First-principles data

| Crystal | Case | Theory | Remark | Result |
|---|---|---|---|---|
| clean TiN (100) facet | (1-ethyl-1,4-cyclohexadiene)(ethylbenzene)ruthenium adsorbed on a full inhibitor layer of 3-hexyne (bound by hexyne → C6H9* + ½ H2; 2.8 per nm²), 1.78 nm² of surface per supercell | transition-state theory on rev-vdW-DF2//r²SCAN+rVV10 | not checked against measurements; with estimated vibrations | log10 of the rate constant of molecular desorption in s⁻¹ (150 °C) 11.8 |
| OH-terminated amorphous Al2O3 (7.2 OH nm⁻²) | inhibitor layer of octylphosphonic acid (bound by OctPO3H2 → OctPO3H2*), 1.11 nm² slab cell, inhibitor loading 0.9 molecules/nm² | transition-state theory on optB88-vdW//r²SCAN+rVV10 | r2SCAN+rVV10 missed its lab check on layers' densities and losses; one patch of a glass that a learned potential made; some protons have moved; the slab has a lower form | log10 of the rate constant of molecular desorption in s⁻¹ (150 °C) -10.2; log10 of the rate constant of molecular desorption in s⁻¹ (250 °C) -3.9; log10 of the rate constant of molecular desorption in s⁻¹ (350 °C) 0.4; log10 of the rate constant of molecular desorption in s⁻¹ (450 °C) 3.4 |
| methyl-functionalized amorphous SiO2 representing SiOCH (Si-CH3 density 2.8 nm⁻², OH density 1.4 nm⁻²) after the surface reaction O-H* + MoOCl4 → O-MoOCl3* + HCl | H2 adsorbed, 1.45 nm² of surface per supercell | transition-state theory on ωB97M-V//r²SCAN+rVV10 | not checked against measurements; one patch of a glass that a learned potential made; the reference surface relaxed to a lower form; the slab may have a lower form | log10 of the rate constant of molecular desorption in s⁻¹ (150 °C) 12.4; log10 of the rate constant of molecular desorption in s⁻¹ (250 °C) 12.4; log10 of the rate constant of molecular desorption in s⁻¹ (350 °C) 12.4; log10 of the rate constant of molecular desorption in s⁻¹ (450 °C) 12.4 |
| OH-terminated amorphous HfO2 (6.7 OH nm⁻²) | tetrakis(dimethylamido)hafnium adsorbed on a full inhibitor layer of methanethiol (bound by MeSH + OH* → CH3S* + H2O; 3.3 per nm²), 1.19 nm² of surface per supercell | transition-state theory on HSE06-D3(BJ)//r²SCAN+rVV10 | not checked against measurements; one patch of a glass that a learned potential made; with estimated vibrations | log10 of the rate constant of molecular desorption in s⁻¹ (150 °C) 11.7 |